{"formula": "Ba2ScTaS6 (barium scandium tantalum sulfide)", "sg": "R-3, rhombohedral", "case": "(11-20) facet, 10.6 Å thick layer", "xc": "HSE06", "calculated E_g [eV]": 1.66}